Calculated properties

According to RPBE on rescaled r2SCAN geometries, a free-standing 0.67 nm thick (111) film of Ir (space group Fm-3m) (3 atomic layers, 300 K, current along [10-1]) (remark: not checked against measurements) has a ballistic conductance divided by width (Gb/W) of 18.0 G₀/nm, a ballistic conductance per unit cross-sectional area of 2.07 ×10¹⁵ S/m², a specific ballistic conductance (G/A) divided by its bulk value of 1.04 and a σ/σ_bulk (same constant τ) of 0.805.
At the PBEsol on rescaled r2SCAN geometries level, an unsupported (111) film with a thickness of 1.53 nm, made of cubic CoSi2 (space group Fm-3m, #225) (15 atomic layers thick, terminated on each side by Si 0.77 Å above the next Co plane before relaxation, current in the [10-1] direction at 300 K) (remark: not checked against measurements) shows a ballistic conductance divided by width (Gb/W) of 15.4 G₀/nm, a ballistic conductance per unit cross-sectional area of 0.776 ×10¹⁵ S/m², a specific ballistic conductance (G/A) divided by its bulk value of 0.965 and a σ/σ_bulk (same constant τ) of 0.794.
At the DFT-r2SCAN level, an unsupported (111) film with a thickness of 0.73 nm, made of cubic W (space group Im-3m, #229) (8-atomic-layer film with current flowing along [1-21] at 300 K) (remark: not checked against measurements; magnetic here, unlike the bulk, perhaps spuriously; functionals differ widely on its moments) shows a ballistic conductance per unit width for a Fermi level shift of -0.2 eV of 5.01 G₀/nm, a ballistic conductance per unit width for a Fermi level shift of -0.1 eV of 5.44 G₀/nm, a ballistic conductance per unit width for a Fermi level shift of +0.1 eV of 5.73 G₀/nm and a ballistic conductance per unit width for a Fermi level shift of +0.2 eV of 6.42 G₀/nm.
At the PBEsol + non-self-consistent spin-orbit coupling on rescaled r2SCAN geometries level, an unsupported (0001) film with a thickness of 0.72 nm, made of hexagonal TaN (space group P-6m2, #187) (conduction along [11-20] at 300 K, ordered array of 6.7 oxygen adatoms per nm² on the upper face of 5 atomic layers ending in tantalum on both sides) (remark: not checked against measurements; a slightly lower magnetic state may exist) shows a ballistic conductance divided by width (Gb/W) of 7.45 G₀/nm, a ballistic conductance per unit cross-sectional area of 0.804 ×10¹⁵ S/m², a specific ballistic conductance (G/A) divided by its bulk value of 42.3 and a σ/σ_bulk (same constant τ) of 41.5.
According to PBEsol + non-self-consistent spin-orbit coupling on rescaled r2SCAN geometries, an unsupported (001) film with a thickness of 0.78 nm, made of tetragonal MoSi2 (space group I4/mmm, #139) (6 atomic layers thick, terminated on each side by Si 1.29 Å above the next Mo plane before relaxation, current in the [010] direction at 300 K) (remark: not checked against measurements; very sensitive to the Fermi level) has a ballistic conductance per unit width for a Fermi level shift of -0.2 eV of 7.64 G₀/nm, a ballistic conductance per unit width for a Fermi level shift of -0.1 eV of 5.21 G₀/nm, a ballistic conductance per unit width for a Fermi level shift of +0.1 eV of 6.15 G₀/nm and a ballistic conductance per unit width for a Fermi level shift of +0.2 eV of 7.15 G₀/nm.
At the DFT-r2SCAN level, an unsupported (001) film with a thickness of 1.17 nm, made of tetragonal TaAs (space group I41md, #109) (thickness: 8 atomic layers, termination: asymmetric (Ta on top), temperature: 300 K, transport axis: in-plane <100> with the higher conductance) (remark: not checked against measurements; a lower magnetic state may have been missed; magnetic here, unlike the bulk, perhaps spuriously) shows a ballistic conductance divided by width (Gb/W) of 4.04 G₀/nm, a ballistic conductance per unit cross-sectional area of 0.267 ×10¹⁵ S/m², a specific ballistic conductance (G/A) divided by its bulk value of 6.55, a σ/σ_bulk (same constant τ) of 4.69 and a G↑/(G↑ + G↓) in the ballistic limit (↑ = majority spin) of 54 %.
At the DFT-r2SCAN level, an unsupported (100) film with a thickness of 1.29 nm, made of cubic AlNi (space group Pm-3m, #221) (thickness 9 atomic layers, two Al-terminated surfaces, T = 300 K, I ∥ [010]) (remark: not checked against measurements) shows a ballistic conductance divided by width (Gb/W) of 15.4 G₀/nm, a ballistic conductance per unit cross-sectional area of 0.926 ×10¹⁵ S/m², a specific ballistic conductance (G/A) divided by its bulk value of 0.938 and a σ/σ_bulk (same constant τ) of 0.956.
At the RPBE on rescaled r2SCAN geometries level, a free-standing 0.23 nm thick (10-10) film of Ru (space group P63/mmc) (2 atomic layers, both faces Ru-terminated and cut 0.78 Å above the next layer, 300 K, current along [1-210]) (remark: not checked against measurements; the relaxation wasn't fully converged) shows a ballistic conductance per unit width for a Fermi level shift of -0.2 eV of 6.55 G₀/nm, a ballistic conductance per unit width for a Fermi level shift of -0.1 eV of 6.68 G₀/nm, a ballistic conductance per unit width for a Fermi level shift of +0.1 eV of 6.78 G₀/nm and a ballistic conductance per unit width for a Fermi level shift of +0.2 eV of 6.49 G₀/nm.
At the RPBE on rescaled r2SCAN geometries level, an unsupported (101) film with a thickness of 0.59 nm, made of tetragonal WSi2 (space group I4/mmm, #139) (6 atomic layers thick, terminated on each side by Si 0.99 Å above the next W plane before relaxation, current in the [1-1-1] direction at 300 K) (remark: not checked against measurements) shows a ballistic conductance per unit width for a Fermi level shift of -0.2 eV of 5.23 G₀/nm, a ballistic conductance per unit width for a Fermi level shift of -0.1 eV of 5.54 G₀/nm, a ballistic conductance per unit width for a Fermi level shift of +0.1 eV of 5.12 G₀/nm and a ballistic conductance per unit width for a Fermi level shift of +0.2 eV of 3.93 G₀/nm.
According to PBEsol + non-self-consistent spin-orbit coupling on rescaled r2SCAN geometries, an unsupported (100) film with a thickness of 3.94 nm, made of cubic Mo (space group Im-3m, #229) (25-atomic-layer film with current flowing along [001] at 300 K) (remark: not checked against measurements) has a ballistic conductance per unit width for a Fermi level shift of -0.2 eV of 40.4 G₀/nm, a ballistic conductance per unit width for a Fermi level shift of -0.1 eV of 42.3 G₀/nm, a ballistic conductance per unit width for a Fermi level shift of +0.1 eV of 42.2 G₀/nm and a ballistic conductance per unit width for a Fermi level shift of +0.2 eV of 45.6 G₀/nm.
At the DFT-r2SCAN level, an unsupported (100) film with a thickness of 0.42 nm, made of cubic TiN (space group Fm-3m, #225) (2-atomic-layer film with current flowing along [011] at 300 K) (remark: not checked against measurements) shows a ballistic conductance per unit width for a Fermi level shift of -0.2 eV of 6.98 G₀/nm, a ballistic conductance per unit width for a Fermi level shift of -0.1 eV of 6.67 G₀/nm, a ballistic conductance per unit width for a Fermi level shift of +0.1 eV of 8.97 G₀/nm and a ballistic conductance per unit width for a Fermi level shift of +0.2 eV of 9.79 G₀/nm.
At the RPBE on rescaled r2SCAN geometries level, a free-standing 0.99 nm thick (110) film of CuAl2 (space group I4/mcm) (9 atomic layers, both faces Al-terminated and cut 1.35 Å above the next Al layer, with 4.9 F atoms/nm² adsorbed in an ordered layer on the top face, 300 K, current along [1-1-1]) (remark: not checked against measurements) shows a ballistic conductance per unit width for a Fermi level shift of -0.2 eV of 7.86 G₀/nm, a ballistic conductance per unit width for a Fermi level shift of -0.1 eV of 7.84 G₀/nm, a ballistic conductance per unit width for a Fermi level shift of +0.1 eV of 7.22 G₀/nm and a ballistic conductance per unit width for a Fermi level shift of +0.2 eV of 6.94 G₀/nm.
At the DFT-r2SCAN level, an unsupported (100) film with a thickness of 0.66 nm, made of cubic CoSi (space group P213, #198) (thickness: 12 atomic layers, both terminations: Co/Si, cut 0.87 Å above the next Co/Si layer, top-face adsorbate: O (ordered, 5.2 atoms/nm²), T: 300 K, current: in-plane <100> axis of lower conductance) (remark: not checked against measurements; magnetic here, unlike the bulk, perhaps spuriously) shows a ballistic conductance divided by width (Gb/W) of 1.92 G₀/nm, a ballistic conductance per unit cross-sectional area of 0.227 ×10¹⁵ S/m², a specific ballistic conductance (G/A) divided by its bulk value of 3.45, a σ/σ_bulk (same constant τ) of 3.95 and a G↑/(G↑ + G↓) in the ballistic limit (↑ = majority spin) of 57 %.
According to DFT-r2SCAN, a free-standing 0.76 nm thick (110) film of Cu (space group Fm-3m) (6 atomic layers, with 5.5 Cl atoms/nm² adsorbed in an ordered layer on the top face, 300 K, current along [001]) (remark: not checked against measurements) has a ballistic conductance per unit width for a Fermi level shift of -0.2 eV of 6.99 G₀/nm, a ballistic conductance per unit width for a Fermi level shift of -0.1 eV of 7.24 G₀/nm, a ballistic conductance per unit width for a Fermi level shift of +0.1 eV of 8.55 G₀/nm and a ballistic conductance per unit width for a Fermi level shift of +0.2 eV of 8.27 G₀/nm.
At the DFT-r2SCAN level, an unsupported (111) film with a thickness of 2.36 nm, made of cubic ScAl3 (space group Pm-3m, #221) (10-atomic-layer film with current flowing along [1-21] at 300 K) (remark: not checked against measurements) shows a ballistic conductance divided by width (Gb/W) of 11.9 G₀/nm, a ballistic conductance per unit cross-sectional area of 0.390 ×10¹⁵ S/m², a specific ballistic conductance (G/A) divided by its bulk value of 0.694 and a σ/σ_bulk (same constant τ) of 0.427.
At the PBEsol + non-self-consistent spin-orbit coupling on rescaled r2SCAN geometries level, an unsupported (0001) film with a thickness of 1.43 nm, made of hexagonal MoP (space group P-6m2, #187) (thickness 9 atomic layers, two Mo-terminated surfaces, T = 300 K, I ∥ [1-100]) (remark: not checked against measurements) shows a ballistic conductance divided by width (Gb/W) of 11.0 G₀/nm, a ballistic conductance per unit cross-sectional area of 0.601 ×10¹⁵ S/m², a specific ballistic conductance (G/A) divided by its bulk value of 0.970 and a σ/σ_bulk (same constant τ) of 0.563.
At the DFT-r2SCAN level, an unsupported (010) film with a thickness of 1.08 nm, made of orthorhombic PtSi (space group Pnma, #62) (6-atomic-layer film with current flowing along [100] at 300 K) (remark: not checked against measurements) shows a ballistic conductance divided by width (Gb/W) of 5.78 G₀/nm, a ballistic conductance per unit cross-sectional area of 0.413 ×10¹⁵ S/m², a specific ballistic conductance (G/A) divided by its bulk value of 0.905 and a σ/σ_bulk (same constant τ) of 0.563.
At the PBEsol + non-self-consistent spin-orbit coupling on rescaled r2SCAN geometries level, an unsupported (100) film with a thickness of 3.1 nm, made of cubic Au (space group Fm-3m, #225) (15-atomic-layer film with current flowing along [001] at 300 K) (remark: not checked against measurements) shows a ballistic conductance per unit width for a Fermi level shift of -0.2 eV of 31.8 G₀/nm, a ballistic conductance per unit width for a Fermi level shift of -0.1 eV of 32.1 G₀/nm, a ballistic conductance per unit width for a Fermi level shift of +0.1 eV of 33.6 G₀/nm and a ballistic conductance per unit width for a Fermi level shift of +0.2 eV of 34.6 G₀/nm.
At the PBEsol on rescaled r2SCAN geometries level, an unsupported (110) film with a thickness of 1.05 nm, made of cubic AlRu (space group Pm-3m, #221) (5-atomic-layer film with current flowing along [001] at 300 K) (remark: not checked against measurements; functionals differ widely on its moments) shows a ballistic conductance per unit width for a Fermi level shift of -0.2 eV of 16.9 G₀/nm, a ballistic conductance per unit width for a Fermi level shift of -0.1 eV of 16.6 G₀/nm, a ballistic conductance per unit width for a Fermi level shift of +0.1 eV of 15.2 G₀/nm and a ballistic conductance per unit width for a Fermi level shift of +0.2 eV of 13.3 G₀/nm.
At the RPBE on rescaled r2SCAN geometries level, an unsupported (111) film with a thickness of 1.09 nm, made of cubic RuSi (space group Pm-3m, #221) (thickness 13 atomic layers, two Si-terminated surfaces, T = 300 K, I ∥ [1-21]) (remark: not checked against measurements) shows a ballistic conductance per unit width for a Fermi level shift of -0.2 eV of 8.99 G₀/nm, a ballistic conductance per unit width for a Fermi level shift of -0.1 eV of 8.03 G₀/nm, a ballistic conductance per unit width for a Fermi level shift of +0.1 eV of 7.19 G₀/nm and a ballistic conductance per unit width for a Fermi level shift of +0.2 eV of 6.49 G₀/nm.
At the RPBE on rescaled PBEsol geometries level, an unsupported (110) film with a thickness of 1.2 nm, made of cubic AlCo (space group Pm-3m, #221) (6 layers of atoms, upper face decorated with ordered hydrogen adatoms (8.9 nm⁻²), J ∥ [001], T = 300 K) (remark: not checked against measurements) shows a ballistic conductance divided by width (Gb/W) of 8.27 G₀/nm, a ballistic conductance per unit cross-sectional area of 0.526 ×10¹⁵ S/m², a specific ballistic conductance (G/A) divided by its bulk value of 1.13, a σ/σ_bulk (same constant τ) of 0.879 and a ballistic conductance normalized to the clean-film value in the same crystallographic direction of 0.811.
At the PBEsol on rescaled r2SCAN geometries level, an unsupported (110) film with a thickness of 1.05 nm, made of cubic AlRh (space group Pm-3m, #221) (5-atomic-layer film with current flowing along [001] at 300 K) (remark: not checked against measurements) shows a ballistic conductance per unit width for a Fermi level shift of -0.2 eV of 9.59 G₀/nm, a ballistic conductance per unit width for a Fermi level shift of -0.1 eV of 9.25 G₀/nm, a ballistic conductance per unit width for a Fermi level shift of +0.1 eV of 9.17 G₀/nm and a ballistic conductance per unit width for a Fermi level shift of +0.2 eV of 9.24 G₀/nm.
According to DFT-PBEsol, an unsupported (0001) film with a thickness of 1.39 nm, made of hexagonal Co (space group P63/mmc, #194) (7-atomic-layer film with current flowing along [11-20] at 300 K) (remark: not checked against measurements) has a ballistic conductance per unit width for a Fermi level shift of -0.2 eV of 21.0 G₀/nm, a ballistic conductance per unit width for a Fermi level shift of -0.1 eV of 21.1 G₀/nm, a ballistic conductance per unit width for a Fermi level shift of +0.1 eV of 20.5 G₀/nm and a ballistic conductance per unit width for a Fermi level shift of +0.2 eV of 22.2 G₀/nm.
At the DFT-r2SCAN level, an unsupported (111) film with a thickness of 1.1 nm, made of cubic Rh (space group Fm-3m, #225) (5-atomic-layer film with current flowing along [1-21] at 300 K) (remark: not checked against measurements; magnetic here, unlike the bulk, perhaps spuriously; functionals differ widely on its moments) shows a ballistic conductance per unit width for a Fermi level shift of -0.2 eV of 25.0 G₀/nm, a ballistic conductance per unit width for a Fermi level shift of -0.1 eV of 24.3 G₀/nm, a ballistic conductance per unit width for a Fermi level shift of +0.1 eV of 25.3 G₀/nm and a ballistic conductance per unit width for a Fermi level shift of +0.2 eV of 24.3 G₀/nm.